r2SCAN predicts that the (100) face of B19 IrMo has an E_surf of 2.7 J/m2.
r2SCAN predicts that the (120) face of InZnSbTe (space group Pca21, orthorhombic) has an E_surf of 0.3 J/m2.
r2SCAN gives the (110) face of Heusler SnNi2Mg (non-spin-polarized) an E_surf of 1.1 J/m2.
r2SCAN gives the (103) face of MoVHf (space group Imma, orthorhombic) an E_surf of 2.6 J/m2.
r2SCAN predicts that the (100) surface of TaNbCo6 (space group Fm-3m) has an E_surf of 2.6 J/m2.
r2SCAN+rVV10 gives the (001) face of BaAg2O2Br2 (space group I4/mmm, tetragonal) an E_surf of 0.3 J/m2.
r2SCAN gives the (001) face of Cs2Te3 (space group Cmc21, orthorhombic) an E_surf of 0.1 J/m2.
r2SCAN+rVV10 predicts that the (041) face of Sn2InLi3 (space group Cmcm, orthorhombic) has an E_surf of 0.6 J/m2.
r2SCAN predicts that the (100) face of SnSrBa (space group Pnma, orthorhombic) has an E_surf of 0.5 J/m2.
r2SCAN gives the (02-21) surface of Rb6ZnTl6Sn6 (space group R-3) an E_surf of 0.2 J/m2.
r2SCAN gives the (0001) face of BiTm6O12 (space group R-3, rhombohedral) an E_surf of 1.0 J/m2.
r2SCAN gives the (11-20) face of HfMgS3 (space group R3c, rhombohedral) an E_surf of 0.8 J/m2.